First-principles data

intermetallic V6PtAl in Pm-3, no. 200, neutral Al_Pt, 32-atom simulation cell by r2SCAN → density of states N(E) averaged over approximately E_F ± 0.4 eV 1.081 states/eV per atom